Simulation summary

DFT (r2SCAN) run on Ba2SrWO6 (R-3) finished: V/N = 15.9 Å^3/atom
DFT (PBEsol) run on Zr3HfO8 (P-4m2), +2.25% biaxial (001) strain at constant perpendicular cell length finished: energy relative to the unstrained structure = 19.30 meV per atom, half-trace of the in-plane stress tensor (compression negative) = 12.43 GPa
DFT (PBE) run on WSe2, sheet, +1.2% biaxial strain in its plane finished: average distance from each atom to its closest neighbor = 2.564 Å, vertical distance between the top and bottom atoms = 3.756 Å, minimum distance from W to its nearest neighbors = 2.532 Å, d_max from W to its first coordination shell = 2.827 Å
PET-OMat-S (machine-learned potential) run on IrPtSi2 (Pmm2) finished: heat of formation = -0.57 eV atom⁻¹
GLLB-SC run on halite (table salt), +3% [111] uniaxial strain finished: calculated bandgap energy = 9.41 eV [measured: unstrained NaCl (Fm-3m): band gap 8.9 eV]
DFT (PBEsol) run on Si4CGe3 (Amm2) finished: heat of formation = 0.26 eV atom⁻¹
PET-MAD-S 1.6 (machine-learned potential) run on GaAlSeO6 (P-421m) finished: V/N = 9.2 Å^3/atom
PET-OMAD-S+D3(BJ) (machine-learned potential) run on tetradymite-type Sb2SeTe2 finished: heat of formation = -0.18 eV atom⁻¹
DFT (PBEsol) run on In5AlN6 (Cm), +2.25% uniaxial strain along [100] finished: d_max from N to its first coordination shell = 2.234 Å, average lateral strain = -0.685 %
PBE0@PBE run on Ge2SeTe, nanosheet, uniaxial strain ε_yy = +1%, y in-plane and ⊥ shortest lattice vector finished: calculated bandgap energy = 1.63 eV
DFT (PBE) run on In4As3Sb (Amm2), -3% biaxial strain in the (001) plane finished: V/N = 30.2 Å^3/atom
hybrid DFT (HSE06) run on GaAl3As3Bi (R3m) finished: calculated minimum direct band gap = 0.163 eV